beta-silicon nitride, S atom occupying a N lattice site (S(N)) (site 2 of 2), 1 out of 16 | DFT-LDA (remark: doubtful: it includes the strain energy of another functional's geometry) | ΔE_sub: 5.42 eV
InAlNSb (11-20) surface [No. 156], film thickness 9.7 Å | DFT (PBEsol) | density of electronic states g(E) within roughly 0.2 eV on either side of the Fermi level: 0.121 states/eV per atom